At the B2GP-PLYP-D3(BJ)//ωB97X-D3(BJ) level, the gas-phase dissociative ionization e⁻ + TaCl3(OtBu) → TaCl3 + OtBu⁺ (rearranged) + 2 e⁻ (remark: not checked against measurements; a ground state's spin is unsure) shows a thermochemical onset at 0 K of 10.70 eV.

According to B2GP-PLYP-D3(BJ)//ωB97X-D3(BJ), the gas-phase dissociative electron attachment e⁻ + Mo(MeCp)(NO) → Mo(MeCp) + NO⁻ (remark: not checked against measurements; a ground state's spin is unsure; spin-contaminated) has a thermochemical onset at 0 K of 3.29 eV.

According to r2SCAN-D4//ωB97X-D3(BJ), the fragmentation of an isolated BF₃(NH₃) molecule into BF₃⁻ and NH₃ upon electron attachment (remark: not checked against measurements) has a thermochemical onset at 0 K of 1.25 eV.

At the B2GP-PLYP-D3(BJ)//ωB97X-D3(BJ) level, the gas-phase dissociative electron attachment e⁻ + BClI2 → BI2 + Cl⁻ (remark: not checked against measurements) shows a thermochemical onset at 0 K of 1.38 eV.

According to r2SCAN-D4//ωB97X-D3(BJ), the gas-phase dissociative ionization e⁻ + Si2H5(NiPr2) → SiH2(NiPr2)⁺ + SiH3 + 2 e⁻ (parent molecule: (diisopropylamino)disilane) (remark: not checked against measurements) has a thermochemical onset at 0 K of 8.99 eV.

According to PBE0-D3(BJ)//ωB97X-D3(BJ), the appearance of I⁺ from gaseous SnI₃ under electron impact (co-products: SnI₂ + 2 e⁻) (remark: not checked against measurements) has a thermochemical onset at 0 K of 11.51 eV.

At the B2GP-PLYP-D3(BJ)//ωB97X-D3(BJ) level, the gas-phase dissociative electron attachment e⁻ + SiMeI3 → SiMeI2 + I⁻ (remark: not checked against measurements) shows a thermochemical onset at 0 K of 0.13 eV.

At the PBE0-D3(BJ)//ωB97X-D3(BJ) level, the gas-phase dissociative ionization e⁻ + W(NtBu)(NMe2)2 → W(NMe2)2 + NtBu⁺ (rearranged) + 2 e⁻ (remark: not checked against measurements; a ground state's spin is unsure) shows a thermochemical onset at 0 K of 11.64 eV.

At the ωB97M-V//ωB97X-D3(BJ) level, the gas-phase dissociative ionization e⁻ + CoCp(NH3) → CoCp⁺ + NH3 + 2 e⁻ (remark: not checked against measurements) shows a thermochemical onset at 0 K of 8.02 eV.

At the ωB97M-V//ωB97X-D3(BJ) level, the gas-phase electron-impact reaction e + In(OAc) → In + OAc⁺ + 2e with rearrangement of the cation (remark: not checked against measurements) shows a thermochemical onset at 0 K of 12.02 eV.

At the CCSD(T)//ωB97X-D3(BJ) level, the gas-phase ion-pair formation e⁻ + FNO2 → FNO⁺ (as loosely held pieces) + O⁻ + e⁻ (remark: not checked against measurements) shows a thermochemical onset at 0 K of 13.02 eV.

According to B2GP-PLYP-D3(BJ)//ωB97X-D3(BJ), the gas-phase dissociative electron attachment e⁻ + IrMeCl → IrCl⁻ + CH3 (remark: not checked against measurements; a ground state's spin is unsure) has a thermochemical onset at 0 K of 0.81 eV.

At the r2SCAN-D4//ωB97X-D3(BJ) level, the gas-phase dissociative ionization e⁻ + thiophene → C4H3S (SMILES [c]1ccsc1) + H⁺ + 2 e⁻ (remark: not checked against measurements) shows a thermochemical onset at 0 K of 18.31 eV.

According to ωB97M-V//ωB97X-D3(BJ), the gas-phase dissociative ionization e⁻ + C6H5Br → Ph⁺ + Br + 2 e⁻ (parent molecule: bromobenzene) has a thermochemical onset at 0 K of 11.55 eV.

At the B2GP-PLYP-D3(BJ)//ωB97X-D3(BJ) level, the electron-impact fragmentation of FeCl₂(CO)₄ gas into the cation FeCl(CO)₄⁺ and the atomic anion Cl⁻ (remark: not checked against measurements; a ground state's spin is unsure) shows a thermochemical onset at 0 K of 7.12 eV.

According to CCSD(T)//ωB97X-D3(BJ), electron-induced dipolar dissociation (DD) of an isolated Co(NH₂) molecule into Co⁺ and [NH₂]⁻ (remark: not checked against measurements) has a thermochemical onset at 0 K of 9.63 eV.

According to B2GP-PLYP-D3(BJ)//ωB97X-D3(BJ), the gas-phase dissociative ionization e⁻ + MoO2(NEtMe) → MoO2 + NEtMe⁺ (rearranged) + 2 e⁻ (remark: not checked against measurements) has a thermochemical onset at 0 K of 9.19 eV.

According to B2GP-PLYP-D3(BJ)//ωB97X-D3(BJ), the gas-phase ion-pair formation e⁻ + CrOF2 → CrF2⁺ + O⁻ + e⁻ (remark: not checked against measurements; spin-contaminated) has a thermochemical onset at 0 K of 13.07 eV.

According to PBE0-D3(BJ)//ωB97X-D3(BJ), the gas-phase dissociative ionization e⁻ + InMeF(dmp) → InF(dmp)⁺ + CH3 + 2 e⁻ (dmp: 3-dimethylaminopropyl) (remark: not checked against measurements) has a thermochemical onset at 0 K of 8.60 eV.

At the r2SCAN-D4//ωB97X-D3(BJ) level, the gas-phase dissociative electron attachment e⁻ + BMeI2 → BMeI⁻ + I (remark: not checked against measurements) shows a thermochemical onset at 0 K of 2.61 eV.

According to CCSD(T)//ωB97X-D3(BJ), the gas-phase dissociative electron attachment e⁻ + AlCl2(SH) → AlCl2 + SH⁻ (remark: not checked against measurements) has a thermochemical onset at 0 K of 1.76 eV.

According to B2GP-PLYP-D3(BJ)//ωB97X-D3(BJ), the F-loss channel forming MoHF⁻ in DEA to gaseous MoHF₂ (remark: not checked against measurements) has a thermochemical onset at 0 K of 4.14 eV.

At the PBE0-D3(BJ)//ωB97X-D3(BJ) level, H-atom loss on electron ionization of gaseous ZnHI (products: ZnI⁺ + H + 2 e⁻) (remark: not checked against measurements) shows a thermochemical onset at 0 K of 11.44 eV.

According to ωB97M-V//ωB97X-D3(BJ), the Br-loss channel forming CrOBr⁻ in DEA to gaseous CrOBr₂ (remark: not checked against measurements; unsure, as CCSD(T) disagrees) has a thermochemical onset at 0 K of 0.80 eV.

According to B2GP-PLYP-D3(BJ)//ωB97X-D3(BJ), the electron-impact fragmentation of NF₂Cl gas into the cation NF₂⁺ and the atomic anion Cl⁻ (remark: not checked against measurements) has a thermochemical onset at 0 K of 9.50 eV.

According to r2SCAN-D4//ωB97X-D3(BJ), the gas-phase ion-pair formation e⁻ + GeH2Et → GeHEt⁺ + H⁻ + e⁻ (remark: not checked against measurements) has a thermochemical onset at 0 K of 9.90 eV.

According to r2SCAN-D4//ωB97X-D3(BJ), the gas-phase ion-pair formation e⁻ + Hf(tBu)(OMe)3 → Hf(tBu)(OMe)2⁺ + OCH3⁻ + e⁻ (remark: not checked against measurements) has a thermochemical onset at 0 K of 9.19 eV.

According to r2SCAN-D4//ωB97X-D3(BJ), the gas-phase dissociative electron attachment e⁻ + EtCOOH → CH3CHC(O)OH + H⁻ (parent molecule: propionic acid) (remark: not checked against measurements) has a thermochemical onset at 0 K of 3.00 eV.

At the PBE0-D3(BJ)//ωB97X-D3(BJ) level, the electron-impact fragmentation of MoHF₂ gas into the cation MoHF⁺ and the atomic anion F⁻ (remark: not checked against measurements) shows a thermochemical onset at 0 K of 10.59 eV.

According to r2SCAN-D4//ωB97X-D3(BJ), the gas-phase dissociative ionization e⁻ + TeMe(vinyl) → TeMe + C2H3⁺ + 2 e⁻ (remark: not checked against measurements) has a thermochemical onset at 0 K of 11.23 eV.

At the B2GP-PLYP-D3(BJ)//ωB97X-D3(BJ) level, the gas-phase dissociative electron attachment e⁻ + GaMe(OMe)2 → Ga(OMe)2⁻ + CH3 (remark: not checked against measurements) shows a thermochemical onset at 0 K of 1.06 eV.

At the ωB97M-V//ωB97X-D3(BJ) level, the gas-phase dissociative ionization e⁻ + GeCl4(NHMe2) → GeCl4 + HNMe2⁺ + 2 e⁻ (remark: not checked against measurements) shows a thermochemical onset at 0 K of 8.52 eV.